- TiPdNiAu in I-4m2, #119, (100) slab, 9.6 Å thick layer: HSE06 calculated bandgap 0.00 eV